DFT results

the gas-phase protolysis Ru(MeCp)2 + HCl → Ru(MeCp)Cl + MeCpH, MeCpH: 1-methylcyclopentadiene by ωB97X-D3(BJ) → Ru–C bond distance (reacting bond, first reactant) 2.16 Å, MBO(Ru–C) for the reacting bond in the first reactant 2.42, atomic charge of Ru in the first reactant from Hirshfeld population analysis 0.30 e, second reactant's reacting H–Cl bond length 1.28 Å, BO_Mayer(H–Cl) of the reacting bond in reactant 2 0.99